DFT results

monoclinic HfO2 (P21/c), F on O's site next to interstitial F, charge +1, spin 1/2, on the O site with 3 Hf at a mean 2.08 Å, about C1 symmetry, nucleus: O with 1 F at 2.13 Å, 3 Hf at 2.16 to 2.22 Å and 1 O at 2.22 Å, with the most spin by hybrid DFT (HSE06) (remark: a lower, rearranged state exists) → principal ¹⁷O hyperfine value (smallest in size) 47.2 MHz, principal ¹⁷O hyperfine value (middle in size) 47.7 MHz, principal ¹⁷O hyperfine value (largest in size) -294 MHz, core-polarization part of the isotropic ¹⁷O hyperfine coupling 97.8 MHz
alpha-quartz silicon dioxide, germanium at the silicon position next to an oxygen vacancy, charge -1, spin 1/2, about C1 symmetry, nucleus: O with 1 Si at 1.57 Å and 1 Ge at 1.87 Å, 1.87 Å from the atom with the most spin by hybrid DFT (HSE06) (remark: a lower, rearranged state exists) → principal ¹⁷O hyperfine value (smallest in size) -135 MHz, principal ¹⁷O hyperfine value (middle in size) -135 MHz, principal ¹⁷O hyperfine value (largest in size) -175 MHz, core-polarization part of the isotropic ¹⁷O hyperfine coupling 8.70 MHz